Q: What does r2SCAN ΔSCF on r2SCAN+rVV10 geometries give for a Cl atom (in Cl2Hf; bonded to Hf; one of 2 alike) of the adsorbed product of the step O-H* + O-HfCl3* → (O)2HfCl2* + HCl (earlier: HfCl4 binds at O-H and loses Cl as HCl) on a-SiO2 (4.1 OH/nm²) (adsorbed at an areal density of 0.69/nm²) (remark: its lab check passed, but had no case like this; one small patch, and a learned potential made the glass; the surface is metastable, as it has a lower form; the product may have lower forms)?
A: The core-level Cl 2p3/2 binding energy (from the vacuum level of the adsorbate-free surface, calibrated to one measured line) is 205.36 eV.

Task: estimate the PBE0-D3(BJ) result for the gas-phase reaction Al(thd)3 → Al(thd)2 + thd (thd: 2,2,6,6-tetramethyl-3,5-heptanedionato).
Answer: shortest Al-O distance to the leaving ligand in the reactant 1.873 Å, longest Al-O distance to the leaving ligand in the reactant 1.880 Å, total Wiberg-Mayer bond order to the leaving ligand 0.85, Bader charge on the leaving ligand in the reactant -0.87 e and electronic dissociation energy to unrelaxed fragments 632 kJ/mol

Task: estimate the r²SCAN result for Al (space group Fm-3m) (under a constant hydrostatic pressure of 8 GPa, in shear on (111) along [11-2], other stresses relaxed, stress and strain counted from the hydrostatic state).
Answer: stiffness of the softest long-wavelength acoustic wave (at 10.5% shear strain) 19.3 GPa and stiffness of the softest long-wavelength acoustic wave (at 14% shear strain) 9.9 GPa

Task: estimate the DFT-LDA result for Hf0.5Zr0.5O2 with the monoclinic P21/c structure and 6.25% cationic substitution by Ce (in-plane lattice fixed to the polar phase's (001) plane at -3% biaxial strain, most stable orientation of this phase, one Hf15Zr15Ce2O64 special quasirandom structure) (remark: not checked against measurements).
Answer: shortest edge of the pseudocubic cell 4.874 Å, middle edge of the pseudocubic cell 5.058 Å and longest edge of the pseudocubic cell 5.380 Å

Q: What does r²SCAN give for a (31-41) twin boundary in hcp titanium (remark: not checked against measurements; r2SCAN puts another bulk phase lower; may depend on the cell's size; the boundary is a wide layer)?
A: The work of separation to the crystal's plain, relaxed faces is 3.62 J/m².

Q: What does r2SCAN on r2SCAN+rVV10 geometries give for a free-standing (100) film of 6 cation layers cut from non-polar orthorhombic (Pbcn) Hf0.5Zr0.5O2 (indexed on a 4.9 × 5.7 × 5.2 Å cell, Hf and Zr in alternate planes, in-plane lattice relaxed, with areas as cut, bare) (remark: not checked against measurements)?
A: The surface energy (mean of both faces) is 1.94 J/m2, the energy relative to the bulk monoclinic (P21/c) phase is 706.6 meV per cation, the energy of the crystal that it was cut from relative to the bulk monoclinic (P21/c) phase is 107.4 meV per cation and the magnitude of the difference between its faces' vacuum levels is 0.00 eV.

Q: What does ωB97M-V//r2SCAN+rVV10 give for SiMe3F adsorbed on bare α-Al2O3(0001) (undissociated, 0.73 molecules/nm²) (remark: not checked against measurements; at best metastable, as a reacted form is lower in r2SCAN+rVV10)?
A: The adsorption energy (negative if bound) is -1.42 eV.

Task: estimate the LAK with a full core hole on r2SCAN geometries result for an O atom (neighbours Ga at 1.89 Å (which has 4 O), In at 2.03 Å (4 O), Zn at 2.09 Å (4 O); 2.01 Å from the defect) at an O vacancy (charge 0; the missing O was bonded to 1 In, 2 Ga and 1 Zn; nearest metals Zn at 1.7 Å, Ga at 1.8 Å, Ga at 1.9 Å, In at 2.5 Å and Zn at 3.7 Å) in low-density amorphous InGaZnO4 (5.24 g/cm³) (1 eV smearing, energy calibration from the experimental ZnO peak position) (remark: not checked against measurements; a learned potential made the glass).
Answer: peak cross-section of the O K-edge absorption (1st of 3 peaks) 0.75 Mb, peak cross-section of the O K-edge absorption (2nd of 3 peaks) 0.78 Mb and peak cross-section of the O K-edge absorption (3rd of 3 peaks) 0.60 Mb

Task: estimate the HISS result for an N dangling bond (backed by three Ga) near the interface of Al2SiO5 on GaN(0001) (in the GaN, 1.3 Å away from interface 2 with Al2SiO5, nitrogen face (000-1)) (remark: one site in one model; the same calculation in HSE06 failed its lab check on Si and SiC).
Answer: transition level above valence band of GaN (0/-1) 1.78 eV

Task: estimate the r2SCAN+rVV10 result for the reaction SiH4(g) → SiH3* + H* (dissociative adsorption; SiH3 goes to the C atom and H to the Si atom) at an atom of a step's edge and a top atom bonded to it (bare C and bare Si) on H-covered 4H-SiC(0001) with bilayer steps, apart from the reacting sites (lateral cell area of 2.62 nm²) (remark: not checked against measurements).
Answer: adsorption energy before reaction (negative if bound) -0.47 eV and reaction energy (from the separated reactants to the product) -2.65 eV

Task: estimate the r²SCAN result for polar orthorhombic (Pca21) ZrO2 with Co on 3.12% of the cation sites and compensating vacancies on 1.56% of the O sites (stress-free, one quasi-random Zr31CoO63 cell, uniform polarization reversal through the tetragonal structure) (remark: not checked against measurements).
Answer: switching barrier 30.7 meV per formula unit, energy of the reversed state relative to the start, with the dopants left in place 8.6 meV per formula unit and spontaneous polarization (half the charge switched along c) 47.3 μC/cm²

Q: What does B2GP-PLYP-D3(BJ)//ωB97X-D3(BJ) give for the gas-phase dissociative ionization e⁻ + AlCl2(hfac) → AlCl(hfac)⁺ + Cl + 2 e⁻ (hfac: hexafluoroacetylacetonato) (remark: not checked against measurements)?
A: The thermochemical threshold energy at 0 K is 11.79 eV.

Q: What does HSE give for a vacancy (VSi) in Si (silicon) (ground-state configuration in each charge state)?
A: The transition level above the valence band top at a hydrostatic volume change of +1.5% (+2/+1) is 0.131 eV.

Task: estimate the HSE06 (relaxed in HSE06) result for Cl-doped amorphous Ga-Zn-O (one Cl_O, Ga:Zn = 1:2) (on O site, pre-defect bond distances 1.85 Å to Ga and 1.97/2.02/2.12 Å to Zn, EC − EF = 0, w.r.t. ½Cl2 and ½O2) (remark: a learned potential made the glass; not checked against measurements; one site in one model; the ion has left its site, so it's more like an interstitial near a neutral vacancy).
Answer: formation energy (charge -1) 2.02 eV

Task: estimate the rev-vdW-DF2 result for the reaction CH4* → CH3* + H* on Si-terminated C54-TiSi2(111).
Answer: C-H distance in the transition state (breaking bond) 1.81 Å, magnitude of the transition state's imaginary frequency (rigid slab) 276 cm-1, net Bader charge on the adsorbate in the transition state -0.74 e and zero-point correction to the forward barrier -0.11 eV

Task: estimate the PBEsol + defect scattering theory result for interstitial O in PtSi (space group Pnma) (remark: not checked against measurements; the crystal distorts easily, so it may depend on the cell; may depend on the cell's size).
Answer: residual resistivity in the dilute limit (averaged over directions) 28.4 μΩ cm per at.%, residual resistivity in the dilute limit (along a) 23.9 μΩ cm per at.%, residual resistivity in the dilute limit (along b) 26.4 μΩ cm per at.% and residual resistivity in the dilute limit (along c) 34.9 μΩ cm per at.%

Task: estimate the B3LYP-D4/C-PCM with no outer waters result for aqueous [In(NH2OH)(OH)(H2O)4]²⁺ (octahedral, singlet, ligand bound by 1 O on N, protonated at amine N; ligand, in any protonation state: hydroxylamine).
Answer: bond length from In to the ligand's O on N 2.161 Å, bond length from In to hydroxide 2.079 Å, shortest bond length from In to water 2.233 Å and longest bond length from In to water 2.263 Å

Task: estimate the r2SCAN ΔSCF on r2SCAN+rVV10 geometries result for a C atom (in C6H17N3Si; bonded to 2 H and N, and to 3 W of the surface) of reacted SiH(NMe2)3 (split into C6H18N3Si (on W) and H (on W)) on clean W(110) surface (adsorbed at an areal density of 0.88/nm²) (remark: its lab check passed, but had no case like this; other products may be lower).
Answer: core-level C 1s binding energy (from the Fermi level, calibrated to one measured line) 285.41 eV

Q: What does rev-vdW-DF2 give for the reaction step from Al(CH3)2* and MoOCl3* to Al(CH3)2Cl* and MoOCl2* on the Mo(110) facet (remark: this method puts whole depositions too far uphill)?
A: The reaction energy (each species adsorbed separately) is 0.07 eV.

Task: estimate the r2SCAN+rVV10 result for a β-Ga2O3 film (C2/m phase, (100) orientation, free-standing, 3 cation layers) (indexing cell: 12.2 × 3.0 × 5.8 Å, adsorbates: none) (remark: not checked against measurements).
Answer: mean bond length in cation layer 1 (counted from the face with the higher vacuum level) 1.914 Å, mean bond length in cation layer 2 (counted from the face with the higher vacuum level) 1.928 Å and mean bond length in cation layer 3 (counted from the face with the higher vacuum level) 1.922 Å

Q: What does CCSD(T)//PBE0-D3(BJ) give for the gas-phase reaction ZnI2 + HF → ZnFI + HI (remark: not checked against measurements; the saddle lies below the separated products; the barrier from the reactants' complex may be much higher)?
A: The activation enthalpy at 298 K (one step, from separated reactants) is 62.9 kJ/mol.

Task: estimate the LDA on r2SCAN+rVV10 geometries result for Zr in place of Hf at the 180° domain wall on (010) in polar orthorhombic (Pca21) Hf0.5Zr0.5O2 (with the tetragonal pattern reversed and the polar layers in register, which is locally Pbca, cations ordered in planes that alternate along c, at +1% biaxial strain across the polar axis, charge 0, defect at (0, 0, 0) of the non-polar parent's cell, one defect per 53 Å² of wall, wall moving with oxygen crossing the cation plane) (remark: not checked against measurements).
Answer: barrier for the wall to step through the defect (easier direction) 0.781 eV, barrier for the wall to step through the defect (harder direction) 0.787 eV, highest overall climb for the wall to pass the defect (easier direction) 0.789 eV, highest overall climb for the wall to pass the defect (harder direction) 0.790 eV and barrier for the same area of wall without the defect 0.783 eV

Q: What does PBEsol ΔSCF on r2SCAN geometries give for an Au interstitial defect (Au(i)) in beta-silicon nitride (space group P63/m, #176) (charge +1, atom: Si with 4 N at 1.71 to 1.78 Å, 2.7 Å from the defect) (remark: such values missed their lab check; the frozen core may make Si's shifts 10 to 20% too large)?
A: The core-level Si 2p binding-energy shift (relative to the perfect crystal) is 0.65 eV.

Q: What does optB88-vdW//rev-vdW-DF2 give for Zr7P4 (space group C2/m, #12) (remark: not checked against measurements)?
A: The formation energy (from solid Zr and black phosphorus) is -1.20 eV/atom.